Simulation summary

Crystal; Space group; Method; Remark; Energy of mixing from HfTi3C2N2 and HfZr3C2N2 in the R-3m structure [meV/atom]
HfZrTi2C2N2; C2/m; HISS; doubtful: it includes the strain energy of another functional's geometry; 48.45